According to r²SCAN linear response, Ca4Nd4Cu3Al2O16 (Cmcm) has a Weiss temperature from linear-response exchange parameters of -307 K, a magnon velocity v_m calculated by the linear-response method of 190.3 km s⁻¹ and a linear-response MFA antiferromagnetic transition temperature T_N of 477 K.
According to r²SCAN, triclinic InO3W (P-1, triclinic) has a theoretical density of 8.49 g/cc, a signed distance to the hull of all other phases (positive above) of 12 meV/atom and an atomisation energy per atom of 5.65 eV atom⁻¹.
According to r²SCAN, CdZn4O5 (P21) has a theoretical density of 6.00 g/cc, a signed distance to the hull of all other phases (positive above) of 19 meV/atom and an atomisation energy per atom of 3.66 eV atom⁻¹.
At the r²SCAN+U level, orthorhombic InNiO3 (Cmcm, orthorhombic) shows a net spin moment of 0.00 μB/atom.
At the r²SCAN level, monoclinic Fe3LaO6 (C2, monoclinic) shows an atomic volume of 12.2 A^3/atom.
According to r²SCAN, tetragonal CCa2 (P42/mnm, tetragonal) has a shear modulus of 27 GPa and a Young's modulus of 68 GPa.
According to r²SCAN, KAcGe (Pnma) has an atomic volume of 37.1 A^3/atom.
According to r²SCAN, orthorhombic BaRh5V3 (Pnma, orthorhombic) has a net spin moment of 0.00 μB/atom.
At the r²SCAN+rVV10 level, Rh3V2O10 (P42/mnm) shows a theoretical density of 6.28 g/cc, a signed distance to the hull of all other phases (positive above) of 14 meV/atom, an atomisation energy per atom of 5.43 eV atom⁻¹ and an electronic density of states at the Fermi level N(E_F) of 0.04 per eV per atom.
At the r²SCAN+rVV10 level, triclinic SbTe4Ti (P1, triclinic) shows an E_f of -0.46 eV atom⁻¹.
At the r²SCAN level, tetragonal CdLa2S4 (I-42d, tetragonal) shows an E_f of -1.95 eV atom⁻¹.
At the r²SCAN+rVV10 level, monoclinic N2S2Y2Zr (P2/m, monoclinic) shows a theoretical density of 4.73 g/cc, a signed distance to the hull of all other phases (positive above) of 29 meV/atom and an atomisation energy per atom of 6.51 eV atom⁻¹.